{"formula": "the gas-phase dissociation NbCl5(AsH3) → NbCl5 + AsH3", "xc": "CCSD(T)//ωB97X-D3(BJ)", "remark": "not checked against measurements", "BDE(0 K) [eV]": 0.43}
{"formula": "gas-phase oxidative insertion of Rh(Me-amd)(CO)2 into SiH2Cl2 to form RhH(Me-amd)(SiHCl2)(CO)2", "case": "Me-amd: N,N'-dimethylacetamidinate", "xc": "PBE0-D3(BJ)//ωB97X-D3(BJ)", "remark": "the same calculation in ωB97M-V missed its lab check on activation energies", "enthalpic barrier at 298 K from infinitely separated reactants along the singlet reaction path [kJ mol⁻¹]": 26.7}